At the transition-state theory on optB88-vdW//r²SCAN+rVV10 (no better than guessing on published processes) level, the initial uptake of bis(cyclopentadienyl)dihydridomolybdenum with no inhibitor on clean (110) surface of molybdenum in comparison with amorphous TiO2 bearing 4.1 OH per square nanometer (precursor at 10 Pa) (remark: r2SCAN+rVV10 missed its lab check on sticking probabilities; first steps on ideal surfaces, not a film's selectivity; one patch of a glass that a learned potential made; this approach missed its lab check on selectivity; uptake on Mo(110) may be too high) shows a log10 of the uptake rate on Mo(110) over that on TiO2 (350 °C) of 2.0.